Computed values

We ran ωB97M-V/SMD//B3LYP-D4 with no outer waters on the water-solvated [WO2(C2H3O2)(OH)(H2O)2] complex (distorted octahedral, singlet, ligand bound by 1 carboxyl O; ligand, in any protonation state: acetate) and found that its Wiberg bond order from W to the ligand's carboxyl O is 0.53, its Wiberg bond order from W to oxo is 1.69, its Wiberg bond order from W to hydroxide is 0.82, its lowest Wiberg bond order from W to water is 0.21 and its highest Wiberg bond order from W to water is 0.25.